DFT results

Q: What does a collision-limit estimate on r2SCAN-D4//PBE0-D3(BJ) give for the gas-phase reaction [ZnMe(OEt)]2 → 2 ZnMe(OEt) (remark: not checked against measurements)?
A: The log10 of an upper bound on the high-pressure rate constant in s⁻¹ (200 °C) is 2.8, the log10 of an upper bound on the high-pressure rate constant in s⁻¹ (300 °C) is 5.7 and the log10 of an upper bound on the high-pressure rate constant in s⁻¹ (400 °C) is 7.8.

Q: What does r²SCAN give for a Ga atom (with a share of the trapped electrons; neighbours O at 1.90, 1.91 and 1.92 Å; nearest metal Ga at 2.57 Å; 1.36 Å from the defect) at an O vacancy (charge 0; the missing O was bonded to 2 Ga and 1 Zn; nearest metals Ga at 1.4 Å, Ga at 1.7 Å, Zn at 2.0 Å, Zn at 3.0 Å and In at 3.2 Å) in amorphous In-Ga-Zn-O (In:Ga:Zn = 2:1:2) (remark: a learned potential made the glass)?
A: The gain of s electrons in the atom's sphere (relative to the same atom without the defect) is 0.09.

Task: estimate the transition-state theory on optB88-vdW//r2SCAN+rVV10 result for the reaction Mo(NtBu)2(NMe2)2 → Mo(NtBu)2(NMe2)* + NMe2* (Mo(NtBu)2(NMe2)2 = bis(tert-butylimido)bis(dimethylamido)molybdenum) at a full inhibitor layer of pyridine (bound by pyridine → C5H4N* + ½ H2; 4.5 per nm²), less one molecule per cell, on clean TiN(100) (1.78 nm² cell, gas at 10 Pa) (remark: not checked against measurements; a product has no bond to the surface, and might desorb; from a constrained structure, not a true saddle; with estimated vibrations).
Answer: log10 of the reverse rate constant in s⁻¹ (250 °C) 10.4

Task: estimate the LAK on r2SCAN geometries result for an In atom (with a share of the trapped electrons; neighbours O at 2.10, 2.19, 2.30, 2.37 and 2.59 Å; nearest metal In at 2.90 Å; 1.7 Å from the defect) at an O vacancy (charge 0; the missing O was bonded to 2 In and 1 Ga; nearest metals In at 1.7 Å, In at 1.8 Å, Ga at 2.2 Å, In at 3.6 Å and Zn at 3.8 Å) in amorphous In-Ga-Zn-O (In:Ga:Zn = 10:1:1) (remark: such values missed their lab check, which had only other elements; a learned potential made the glass; it may ionize in a larger cell).
Answer: quadrupole coupling C_Q of ¹¹⁵In -362 MHz and field-gradient asymmetry η 0.73

Task: estimate the ωB97M-V//ωB97X-D3(BJ) result for the gas-phase dissociation SiMeI⁻ → SiMe + I⁻ (remark: not checked against measurements).
Answer: dissociation energy at 0 K 1.24 eV

Task: estimate the r2SCAN+rVV10 result for an m-Hf<sub>0.5</sub>Zr<sub>0.5</sub>O<sub>2</sub> (-101) slab in vacuum (P21/c, 8 cation layers) (Hf and Zr in alternate planes, with 1 HF taken up on each face per 35 Å² cell) (remark: not checked against measurements).
Answer: mean bond length in cation layer 1 (counted from the surface, mean of both faces) 2.085 Å, mean bond length in cation layer 2 (counted from the surface, mean of both faces) 2.134 Å, mean bond length in cation layer 3 (counted from the surface, mean of both faces) 2.135 Å and mean bond length in cation layer 4 (counted from the surface, mean of both faces) 2.134 Å

Q: What does HSE06+rVV10 on r2SCAN+rVV10 geometries give for single Cu atom on freestanding 1H-MoS<sub>2</sub> monolayer with an S divacancy formed by removing the top and bottom S atoms of one column (remark: not checked against measurements)?
A: The barrier to pass through the sheet from where it lands is 3.31 eV.

Task: estimate the r2SCAN-D4//PBE0-D3(BJ) result for the gas-phase reaction Al(OtBu)3 + H2S → Al(OtBu)2(SH) + tBuOH (remark: not checked against measurements).
Answer: reaction enthalpy at 298 K 27.4 kJ/mol

Task: estimate the r2SCAN ΔSCF on r2SCAN+rVV10 geometries result for a surface Ru atom (bonded to 6 Al and 4 Ru, and to Si and I of the adsorbate; 0.3 Å above the adsorbate-free surface's top heavy atom) beside reacted SiI4 (split into ISi (on Ru) and 3 × I (on Ru)) on clean RuAl(110) (coverage 1.00 per nm²) (remark: its lab check passed, but had no case like this; its calibration, in a metal, may not carry over; other products may be lower).
Answer: core-level Ru 3d5/2 binding energy (from the Fermi level, calibrated to one measured line) 279.09 eV

Task: estimate the LDA result for Gd-doped wurtzite GaN with Gd on 8.33% of cation sites ((0001) film at +3% biaxial strain, one quasi-random Ga44Gd4N48 cell, single domain) (remark: the same calculation in r2SCAN+rVV10 missed its lab check).
Answer: piezoelectric constant d33,f of a clamped film (along its normal) 5.24 pm/V

Task: estimate the transition-state theory on ωB97M-V//PBE0-D3(BJ) result for the gas-phase reaction GeI4 + H2O → GeI3(OH) + HI (remark: not checked against measurements; the barrier from the reactants' complex may be much higher).
Answer: log10 of the rate per molecule in s⁻¹ under 100 Pa of the co-reactant (200 °C) -8.2, log10 of the rate per molecule in s⁻¹ under 100 Pa of the co-reactant (300 °C) -6.2 and log10 of the rate per molecule in s⁻¹ under 100 Pa of the co-reactant (400 °C) -4.8

Task: estimate the HSE result for Be on the W site (BeW) in 2H-Se<sub>2</sub>W (remark: a lower state may be missing).
Answer: zero phonon line (hole capture at charge -2) 1.01 eV